DFT results

1. LaCuOSe (P4/nmm), (100) surface, 6.0 Å film: DFT-PBEsol EA 2.35 eV
2. low cristobalite (silica), (100) surface, 10.1 Å thick layer: PBE0@PBE EA 3.36 eV [experiment: SiO2 (amorphous): electron affinity 0.9 eV (300 K, approximate)]
3. rhombohedral copper indium diselenide (R3m, No. 160), (11-20) surface, 8.2 Å thick layer: DFT (LDA) EA 4.79 eV [experiment: CuInSe2 (I-42d): electron affinity 4.58 eV]
4. 4H-germanium, (0001) surface, H-terminated 13.2 Å slab: hybrid DFT (HSE06) EA 3.77 eV
5. monoclinic hafnium titanium sulfide HfTiS₄ (P2/m, No. 10), 2D slab, 1-layer: PBE+D3(BJ) EA 5.63 eV
6. MoS2, sheet: DFT (LDA) EA 4.50 eV
7. rhombohedral strontium nitride fluoride (R-3m, No. 166), (11-20) surface, 3.8 Å thick layer: DFT-PBE EA 1.72 eV
8. rhombohedral indium aluminum zinc oxide InAlZnO₄ (R3m, No. 160), (11-20) surface, 6.6 Å thick layer: DFT (r2SCAN) EA 4.08 eV